DFT results

H-terminated Si(110) (one H per surface Si atom), one impact of a neutral 25 eV Ar atom, incident along the normal, on a line that passes 1.30 Å from H 1.2 Å above the top and 1.31 Å from Si at the top, slab at 0 K, depths below the host's highest atom, negative above it; r²SCAN molecular dynamics (remark: one trajectory, not a mean); projectile depth d(t = 1.2 fs) -3.89 Å; projectile depth d(t = 7.1 fs) -3.24 Å; projectile depth d(t = 13.1 fs) -2.59 Å; projectile depth d(t = 19.2 fs) -1.94 Å; projectile depth d(t = 25.9 fs) -1.28 Å; projectile depth d(t = 34.1 fs) -0.59 Å
substrate-free single-layer h-BN, one impact of a neutral 25 eV Ne atom, incident along the normal, on a line that passes 0.71 Å from B at the top and 0.73 Å from N at the top, slab at 0 K, depths below the host's highest atom, negative above it; r²SCAN molecular dynamics (remark: one trajectory, not a mean); projectile depth d(t = 0.8 fs) -2.92 Å; projectile depth d(t = 5 fs) -2.27 Å; projectile depth d(t = 9.3 fs) -1.63 Å; projectile depth d(t = 14.7 fs) -0.98 Å; projectile depth d(t = 35.5 fs) -1.01 Å; projectile depth d(t = 52.9 fs) -1.62 Å
Cl-terminated Si₀.₅Ge₀.₅(100)-(2×1) (one Cl per dimer atom), one impact of a neutral 50 eV Ar atom, incident along the normal, on a line that passes 1.58 Å from Cl 1.9 Å above the top and 1.82 Å from Si 2.5 Å below the top, slab at 0 K, at the moment of the greatest force on the projectile; r²SCAN molecular dynamics (remark: the slab is thin for this impact; one trajectory, not a mean); vertical distance of the projectile below the host's top atom (negative above it) 2.83 Å
bare MgO(100), one impact of a neutral 35 eV Ar atom, incident along the normal, aimed at a point 0.1 Å from the middle of the widest gap between the top atoms, on a line that passes 1.40 Å from O at the top and 1.45 Å from Mg at the top, slab at 0 K, depths below the host's highest atom, negative above it; r²SCAN molecular dynamics (remark: one trajectory, not a mean); projectile depth d(t = 30.1 fs) -0.44 Å; projectile depth d(t = 44.3 fs) 0.21 Å; projectile depth d(t = 125 fs) 0.08 Å; projectile depth d(t = 152.3 fs) -1.11 Å; projectile depth d(t = 186 fs) -2.98 Å; projectile depth d(t = 207.9 fs) -4.23 Å
(101) face of α-cristobalite SiO₂ hydroxylated with 4.9 single Si–OH per square nanometre, one impact of a neutral 50 eV Ar atom, incident along the normal, aimed at a point 0.1 Å from the highest Si atom, on a line that passes 0.87 Å from O at the top and 1.68 Å from H 0.1 Å above the top, slab at 0 K, depths below the host's highest atom, negative above it; r²SCAN molecular dynamics (remark: one trajectory, not a mean); projectile depth d(t = 0.8 fs) -3.19 Å; projectile depth d(t = 5 fs) -2.54 Å; projectile depth d(t = 9.2 fs) -1.89 Å; projectile depth d(t = 13.4 fs) -1.27 Å; projectile depth d(t = 19 fs) -0.58 Å; projectile depth d(t = 25.6 fs) 0.05 Å
monolayer of WSe2, one impact of a neutral 5 eV H atom, incident along the normal, aimed at a point 0.1 Å from the highest W atom, on a line that passes 1.84 Å from Se at the top and 1.87 Å from Se at the top, slab at 0 K, depths below the host's highest atom, negative above it; r²SCAN molecular dynamics (remark: one trajectory, not a mean); projectile depth d(t = 0.3 fs) -2.56 Å; projectile depth d(t = 2.3 fs) -1.93 Å; projectile depth d(t = 4.3 fs) -1.30 Å; projectile depth d(t = 6.4 fs) -0.67 Å; projectile depth d(t = 8.6 fs) -0.04 Å; projectile depth d(t = 11.4 fs) 0.52 Å